Simulation summary

1. Ga1 In1 O2 in R3̄m, No. 166, C in an interstitial position: DFT-r2SCAN V(host + one C atom) − V(host) 19.9 Å3, change in the cell's net magnetic moment due to a single carbon interstitial 0.00 μ_B
2. Hg2 Mg1 S1 Se2 in Cmc2₁, No. 36, C in an interstitial position: DFT-r2SCAN V(host + one C atom) − V(host) 19.4 Å3, change in the cell's net magnetic moment due to a single carbon interstitial 1.88 μ_B
3. Cd1 Hg3 Te4 in P4̄3m, No. 215, C in an interstitial position: r2SCAN+rVV10 V(host + one C atom) − V(host) -19.8 Å3, change in the cell's net magnetic moment due to a single carbon interstitial 0.00 μ_B
4. N4 Sc1 Zr3 in Pm3̄m, No. 221, C in an interstitial position: DFT-r2SCAN V(host + one C atom) − V(host) 11.1 Å3, change in the cell's net magnetic moment due to a single carbon interstitial 0.00 μ_B
5. As1 Ge1 Te2 in P4/mmm, No. 123, C in an interstitial position: r2SCAN+rVV10 V(host + one C atom) − V(host) 65.4 Å3, change in the cell's net magnetic moment due to a single carbon interstitial 0.00 μ_B
6. Ca2 Ga3 in Fdd2, No. 43, C in an interstitial position: DFT-r2SCAN V(host + one C atom) − V(host) 8.8 Å3, change in the cell's net magnetic moment due to a single carbon interstitial 0.00 μ_B
7. Ga1 Zn1 in Cmcm, No. 63, C in an interstitial position: DFT-r2SCAN V(host + one C atom) − V(host) 29.6 Å3, change in the cell's net magnetic moment due to a single carbon interstitial 0.00 μ_B
8. Al1 In3 N4 in Cm, No. 8, C in an interstitial position: DFT-r2SCAN V(host + one C atom) − V(host) 14.4 Å3, change in the cell's net magnetic moment due to a single carbon interstitial 1.89 μ_B
9. NiGe64 in R-3m, interstitial C: DFT-r2SCAN V(host + one C atom) − V(host) 15.3 Å3, change in the cell's net magnetic moment due to a single carbon interstitial 0.00 μ_B
10. Al4 Ba1 Mg8 in I4/mmm, No. 139, C in an interstitial position: DFT-r2SCAN V(host + one C atom) − V(host) 4.5 Å3, change in the cell's net magnetic moment due to a single carbon interstitial 0.00 μ_B